Calculated properties

r2SCAN+rVV10 predicts that ZrSn2Se4 (Pbam, orthorhombic) has a mean Bader basin volume (Zr) of 13.6 Å³, a mean Bader basin volume (Sn) of 27.3 Å³ and a mean Bader basin volume (Se) of 32.7 Å³. r2SCAN+rVV10 gives PdS2 (palladium disulfide) (P21/c, monoclinic) a mean Bader basin volume (Pd) of 17.9 Å³ and a mean Bader basin volume (S) of 19.7 Å³. r2SCAN+U gives Fe2GeO5 (Cmcm, orthorhombic) a mean Bader basin volume (Fe) of 8.1 Å³, a mean Bader basin volume (Ge) of 6.3 Å³ and a mean Bader basin volume (O) of 13.2 Å³. r2SCAN+rVV10 gives Cs2CdGeS4 (Fddd, orthorhombic) a mean Bader basin volume (Cs) of 40.3 Å³, a mean Bader basin volume (Cd) of 20.1 Å³, a mean Bader basin volume (Ge) of 12.6 Å³ and a mean Bader basin volume (S) of 35.3 Å³. DFT-r2SCAN gives Tl2AgPdF6 (I4/m, tetragonal) a mean Bader basin volume (Tl) of 27.4 Å³, a mean Bader basin volume (Ag) of 15.7 Å³, a mean Bader basin volume (Pd) of 12.5 Å³ and a mean Bader basin volume (F) of 13.3 Å³. DFT-r2SCAN predicts that MgCoRuGe (F-43m) has a mean Bader basin volume (Mg) of 4.7 Å³, a mean Bader basin volume (Co) of 13.7 Å³, a mean Bader basin volume (Ru) of 19.3 Å³ and a mean Bader basin volume (Ge) of 14.7 Å³. r2SCAN+rVV10 predicts that MoSAt (F-43m, cubic) has a mean Bader basin volume (Mo) of 14.3 Å³, a mean Bader basin volume (S) of 24.7 Å³ and a mean Bader basin volume (At) of 35.4 Å³. r2SCAN+U+rVV10 predicts that CrF3·3H2O (R3m, rhombohedral) has a mean Bader basin volume (Cr) of 7.5 Å³, a mean Bader basin volume (O) of 16.0 Å³, a mean Bader basin volume (H) of 1.4 Å³ and a mean Bader basin volume (F) of 14.9 Å³. DFT-r2SCAN predicts that double perovskite lanthanum magnesium titanate has a mean Bader basin volume (La) of 17.5 Å³, a mean Bader basin volume (Mg) of 4.4 Å³, a mean Bader basin volume (Ti) of 6.6 Å³ and a mean Bader basin volume (O) of 12.7 Å³. DFT-r2SCAN predicts that CsBaHgF6 (Imma, orthorhombic) has a mean Bader basin volume (Cs) of 38.6 Å³, a mean Bader basin volume (Ba) of 25.0 Å³, a mean Bader basin volume (Hg) of 16.7 Å³ and a mean Bader basin volume (F) of 17.4 Å³. r2SCAN+rVV10 gives TlInSiS4 (Pnma, orthorhombic) a mean Bader basin volume (Tl) of 34.4 Å³, a mean Bader basin volume (In) of 18.3 Å³, a mean Bader basin volume (Si) of 5.7 Å³ and a mean Bader basin volume (S) of 31.6 Å³. r2SCAN+rVV10 gives BaSrCuTe3 (Cmcm, orthorhombic) a mean Bader basin volume (Ba) of 28.6 Å³, a mean Bader basin volume (Sr) of 19.9 Å³, a mean Bader basin volume (Cu) of 16.8 Å³ and a mean Bader basin volume (Te) of 44.7 Å³. DFT-r2SCAN gives BaPdGaAl (R3m) a mean Bader basin volume (Ba) of 31.0 Å³, a mean Bader basin volume (Pd) of 30.4 Å³, a mean Bader basin volume (Ga) of 23.0 Å³ and a mean Bader basin volume (Al) of 15.4 Å³. r2SCAN+U predicts that Ba2YCu2CoO7 (Pmmm, orthorhombic) has a mean Bader basin volume (Ba) of 22.0 Å³, a mean Bader basin volume (Y) of 11.8 Å³, a mean Bader basin volume (Cu) of 9.7 Å³, a mean Bader basin volume (Co) of 12.1 Å³ and a mean Bader basin volume (O) of 12.4 Å³. r2SCAN+rVV10 predicts that CuInI3Br (P1, triclinic) has a mean Bader basin volume (Cu) of 16.4 Å³, a mean Bader basin volume (In) of 21.3 Å³, a mean Bader basin volume (I) of 45.9 Å³ and a mean Bader basin volume (Br) of 38.4 Å³. DFT-r2SCAN predicts that NbPd2Cu2 (C2/m, monoclinic) has a mean Bader basin volume (Nb) of 13.0 Å³, a mean Bader basin volume (Pd) of 16.4 Å³ and a mean Bader basin volume (Cu) of 12.3 Å³. DFT-r2SCAN predicts that CrMn2Fe6 (C2/m, monoclinic) has a mean Bader basin volume (Cr) of 11.9 Å³, a mean Bader basin volume (Mn) of 11.9 Å³ and a mean Bader basin volume (Fe) of 12.5 Å³. DFT-r2SCAN gives Fr2AgGaF6 (Fm-3m) a mean Bader basin volume (Fr) of 33.9 Å³, a mean Bader basin volume (Ag) of 19.6 Å³, a mean Bader basin volume (Ga) of 6.6 Å³ and a mean Bader basin volume (F) of 13.7 Å³. r2SCAN+rVV10 predicts that ordered Y3SiTe0.5Se1.5 (C2/m, monoclinic) has a mean Bader basin volume (Y) of 16.2 Å³, a mean Bader basin volume (Si) of 34.3 Å³, a mean Bader basin volume (Te) of 37.7 Å³ and a mean Bader basin volume (Se) of 32.9 Å³. DFT-r2SCAN predicts that Ca2Ag15In2 (R-3m, rhombohedral) has a mean Bader basin volume (Ca) of 15.5 Å³, a mean Bader basin volume (Ag) of 20.3 Å³ and a mean Bader basin volume (In) of 22.2 Å³. r2SCAN+rVV10 predicts that SrErCuTe3 (Cmcm, orthorhombic) has a mean Bader basin volume (Sr) of 20.3 Å³, a mean Bader basin volume (Er) of 16.4 Å³, a mean Bader basin volume (Cu) of 16.0 Å³ and a mean Bader basin volume (Te) of 40.3 Å³. DFT-r2SCAN gives Ti2RhPd (P4/mmm, tetragonal) a mean Bader basin volume (Ti) of 10.3 Å³, a mean Bader basin volume (Rh) of 19.7 Å³ and a mean Bader basin volume (Pd) of 20.2 Å³. r2SCAN+rVV10 gives C4H10N2O10Zn (C2/c) a mean Bader basin volume (N) of 6.1 Å³, a mean Bader basin volume (H) of 4.3 Å³, a mean Bader basin volume (Zn) of 8.7 Å³, a mean Bader basin volume (C) of 6.8 Å³ and a mean Bader basin volume (O) of 14.3 Å³. r2SCAN+rVV10 gives Pb3CdI2Cl6 (C2/m, monoclinic) a mean Bader basin volume (Pb) of 25.3 Å³, a mean Bader basin volume (Cd) of 16.4 Å³, a mean Bader basin volume (I) of 49.3 Å³ and a mean Bader basin volume (Cl) of 33.3 Å³. DFT-r2SCAN gives HfCo2Ni (P4/mmm, tetragonal) a mean Bader basin volume (Hf) of 12.0 Å³, a mean Bader basin volume (Co) of 12.9 Å³ and a mean Bader basin volume (Ni) of 13.3 Å³. DFT-r2SCAN predicts that Tl3Zn2F7 (I4/mmm, tetragonal) has a mean Bader basin volume (Tl) of 26.6 Å³, a mean Bader basin volume (Zn) of 8.4 Å³ and a mean Bader basin volume (F) of 13.0 Å³. DFT-r2SCAN gives Rb2LiPO4 (Cmc21, orthorhombic) a mean Bader basin volume (Rb) of 24.9 Å³, a mean Bader basin volume (Li) of 2.9 Å³, a mean Bader basin volume (P) of 2.9 Å³ and a mean Bader basin volume (O) of 17.3 Å³. DFT-r2SCAN gives V4Au2CN (P-3m1, trigonal) a mean Bader basin volume (V) of 9.2 Å³, a mean Bader basin volume (Au) of 20.8 Å³, a mean Bader basin volume (C) of 10.6 Å³ and a mean Bader basin volume (N) of 9.8 Å³. DFT-r2SCAN predicts that Cu10ZnFe4Sn5S20 (I-42m, tetragonal) has a mean Bader basin volume (Cu) of 13.8 Å³, a mean Bader basin volume (Zn) of 13.3 Å³, a mean Bader basin volume (Fe) of 13.1 Å³, a mean Bader basin volume (Sn) of 18.8 Å³ and a mean Bader basin volume (S) of 24.6 Å³. DFT-r2SCAN predicts that Y2ScAlO (P4/mmm, tetragonal) has a mean Bader basin volume (Y) of 17.4 Å³, a mean Bader basin volume (Sc) of 14.1 Å³, a mean Bader basin volume (Al) of 37.0 Å³ and a mean Bader basin volume (O) of 12.4 Å³. DFT-r2SCAN gives Mg6AuIn3 (P21/m, monoclinic) a mean Bader basin volume (Mg) of 8.4 Å³, a mean Bader basin volume (Au) of 48.0 Å³ and a mean Bader basin volume (In) of 39.0 Å³. DFT-r2SCAN gives MgNi2RuC (P4/mmm, tetragonal) a mean Bader basin volume (Mg) of 5.3 Å³, a mean Bader basin volume (Ni) of 13.0 Å³, a mean Bader basin volume (Ru) of 18.4 Å³ and a mean Bader basin volume (C) of 8.0 Å³.